NbMnBe in Imma, double counting: fixed, kelvin: 600 by PBEsol+DMFT at 600 K with a fixed double counting, paramagnetic => band gap of the paramagnetic state from DMFT 0.0 eV, DMFT quasiparticle mass enhancement m*/mb 1.4, electronic specific heat coefficient γ per formula unit from dynamical mean-field theory 8.6 mJ/(mol K²), largest long-lived local moment of the paramagnet along a single axis from dynamical mean-field theory 0.5 μ_B, maximum instantaneous local moment along a single axis (DMFT) 2.13 μ_B
Cs2NaTiBr6 in Fm-3m, double counting: following, kelvin: 600 by PBEsol+DMFT at 600 K, paramagnetic => band gap of the paramagnetic state from DMFT 0.8 eV, largest long-lived local moment of the paramagnet along a single axis from dynamical mean-field theory 1.0 μ_B, maximum instantaneous local moment along a single axis (DMFT) 1.44 μ_B
KRhO3 in Pm-3m, j: 0.2, double counting: following, kelvin: 600 by PBEsol+DMFT at 600 K with J = 0.2 eV, paramagnetic => band gap of the paramagnetic state from DMFT 0.0 eV, DMFT quasiparticle mass enhancement m*/mb 1.2, electronic specific heat coefficient γ per formula unit from dynamical mean-field theory 25.6 mJ/(mol K²), largest long-lived local moment of the paramagnet along a single axis from dynamical mean-field theory 0.4 μ_B, maximum instantaneous local moment along a single axis (DMFT) 1.43 μ_B
Co8RuS8 in Fm-3m by PBEsol+DMFT at 600 K with a fixed double counting, paramagnetic => band gap of the paramagnetic state from DMFT 0.0 eV, DMFT quasiparticle mass enhancement m*/mb 1.5, electronic specific heat coefficient γ per formula unit from dynamical mean-field theory 31.1 mJ/(mol K²), maximum instantaneous local moment along a single axis (DMFT) 1.46 μ_B, largest long-lived local moment of the paramagnet along a single axis from dynamical mean-field theory 0.2 μ_B
CaCu5-type ThCo5, j: 1.15, double counting: fixed, kelvin: 600 by PBEsol+DMFT at 600 K with J = 1.15 eV and a fixed double counting, paramagnetic => band gap of the paramagnetic state from DMFT 0.0 eV, DMFT quasiparticle mass enhancement m*/mb 2.3, electronic specific heat coefficient γ per formula unit from dynamical mean-field theory 90.8 mJ/(mol K²), largest long-lived local moment of the paramagnet along a single axis from dynamical mean-field theory 0.8 μ_B, maximum instantaneous local moment along a single axis (DMFT) 1.65 μ_B
CuNi2O3 in C2/m, double counting: following, kelvin: 600 by PBEsol+DMFT at 600 K, paramagnetic => band gap of the paramagnetic state from DMFT 3.2 eV, largest long-lived local moment of the paramagnet along a single axis from dynamical mean-field theory 1.9 μ_B, maximum instantaneous local moment along a single axis (DMFT) 1.91 μ_B
NiCoO4 in P2/m, double counting: following, kelvin: 600 by PBEsol+DMFT at 600 K, paramagnetic => band gap of the paramagnetic state from DMFT 0.0 eV, DMFT quasiparticle mass enhancement m*/mb 3.1, electronic specific heat coefficient γ per formula unit from dynamical mean-field theory 43.4 mJ/(mol K²), largest long-lived local moment of the paramagnet along a single axis from dynamical mean-field theory 0.9 μ_B, maximum instantaneous local moment along a single axis (DMFT) 1.59 μ_B
Sm2MnRu2RhSi4 in C222, double counting: fixed, kelvin: 600 by PBEsol+DMFT at 600 K with a fixed double counting, paramagnetic (remark: 4f levels left out; 4f moments left out) => band gap of the paramagnetic state from DMFT 0.0 eV, long-time local moment from DMFT 2.4 μ_B, DMFT instantaneous local magnetic moment 2.88 μ_B
CoNi8In5 in Amm2, double counting: fixed, kelvin: 600 by PBEsol+DMFT at 600 K with a fixed double counting, paramagnetic => band gap of the paramagnetic state from DMFT 0.0 eV, DMFT quasiparticle mass enhancement m*/mb 3.2, electronic specific heat coefficient γ per formula unit from dynamical mean-field theory 88.4 mJ/(mol K²), largest long-lived local moment of the paramagnet along a single axis from dynamical mean-field theory 1.3 μ_B, maximum instantaneous local moment along a single axis (DMFT) 1.74 μ_B
V3PS3 in P63/m, double counting: fixed, kelvin: 600 by PBEsol+DMFT at 600 K with a fixed double counting, paramagnetic => band gap of the paramagnetic state from DMFT 0.0 eV, DMFT quasiparticle mass enhancement m*/mb 1.6, electronic specific heat coefficient γ per formula unit from dynamical mean-field theory 27.3 mJ/(mol K²), largest long-lived local moment of the paramagnet along a single axis from dynamical mean-field theory 0.5 μ_B, maximum instantaneous local moment along a single axis (DMFT) 1.93 μ_B
V3Te in Pm-3n, double counting: fixed, kelvin: 600 by PBEsol+DMFT at 600 K with a fixed double counting, paramagnetic => band gap of the paramagnetic state from DMFT 0.0 eV, DMFT quasiparticle mass enhancement m*/mb 1.3, electronic specific heat coefficient γ per formula unit from dynamical mean-field theory 7.8 mJ/(mol K²), largest long-lived local moment of the paramagnet along a single axis from dynamical mean-field theory 0.1 μ_B, maximum instantaneous local moment along a single axis (DMFT) 1.89 μ_B
Fe8N in I4/mmm, double counting: fixed, kelvin: 600 by PBEsol+DMFT at 600 K with a fixed double counting, paramagnetic => band gap of the paramagnetic state from DMFT 0.0 eV, largest long-lived local moment of the paramagnet along a single axis from dynamical mean-field theory 2.4 μ_B, maximum instantaneous local moment along a single axis (DMFT) 2.72 μ_B
K2NiF4-type Sr2FeO4, double counting: following, kelvin: 600 by PBEsol+DMFT at 600 K, paramagnetic => band gap of the paramagnetic state from DMFT 0.0 eV, largest long-lived local moment of the paramagnet along a single axis from dynamical mean-field theory 3.7 μ_B, maximum instantaneous local moment along a single axis (DMFT) 3.90 μ_B
Co2FeSi in Fm-3m, double counting: fixed, kelvin: 1200 by PBEsol+DMFT at 1200 K with a fixed double counting, paramagnetic => band gap of the paramagnetic state from DMFT 0.0 eV, largest long-lived local moment of the paramagnet along a single axis from dynamical mean-field theory 2.4 μ_B, maximum instantaneous local moment along a single axis (DMFT) 2.64 μ_B
CoFeVO4 in Imma, double counting: fixed, kelvin: 600 by PBEsol+DMFT at 600 K with a fixed double counting, paramagnetic => band gap of the paramagnetic state from DMFT 0.0 eV, largest long-lived local moment of the paramagnet along a single axis from dynamical mean-field theory 3.8 μ_B, maximum instantaneous local moment along a single axis (DMFT) 3.90 μ_B
Ni8VS8 in Fm-3m, double counting: fixed, kelvin: 600 by PBEsol+DMFT at 600 K with a fixed double counting, paramagnetic => band gap of the paramagnetic state from DMFT 0.0 eV, DMFT quasiparticle mass enhancement m*/mb 1.4, electronic specific heat coefficient γ per formula unit from dynamical mean-field theory 15.0 mJ/(mol K²), largest long-lived local moment of the paramagnet along a single axis from dynamical mean-field theory 0.6 μ_B, maximum instantaneous local moment along a single axis (DMFT) 2.04 μ_B